First-principles data

Crystal, Symmetry, System, Theory, Remark, Result
CsCu3S3, Pm-3n, -, r²SCAN, -, reflectance difference between polarizations at 633 nm 0 points; mean interband contribution to Im ε between 800 and 2500 nm 14.0; average C_abs/V of a small sphere in water (λ = 700–1350 nm) 29.1 μm² per μm³; average C_abs/V of a small sphere in water (λ = 400–700 nm) 10.3 μm² per μm³
Nb5Mo3, Im-3m, spin-orbit: if heavy, isotropic Eliashberg theory in r²SCAN, -, isotropic Eliashberg T_c 0.9 K
AuAlSnTe4, I-4, "temperature: 600, bands: hse06, carriers: holes, doping: 19", "AMSET without the carriers' screening of phonons (r²SCAN's bands fitted to HSE06's, with spin-orbit coupling)", -, "1/τ_POP (holes, pure crystal, 600 K) 45.5 per ps; Seebeck coefficient calculated with AMSET at 600 K and a hole concentration of 10¹⁹ cm⁻³ 363 μV/K"
GaSiSe3, R-3, -, G0W0 with spin-orbit coupling, -, calculated bandgap energy 1.6 eV
TbB2C, Pbam, -, r²SCAN, 4f moments left out, net spin moment 0.0 μB per atom
rutile-type ReO2, -, -, "r²SCAN, for the best-conducting or the mean polarisation", -, E_pl of the lowest plasmon mode (best-conducting or average polarization) 3.63 eV
Ca3BiTe2, P-3m1, (01-11) surface plane, r²SCAN+rVV10, -, surface formation energy 0.5 J/m²
NaLiGeP2, P2/m, (101) surface plane, r²SCAN, may be polar, surface formation energy 0.5 J/m²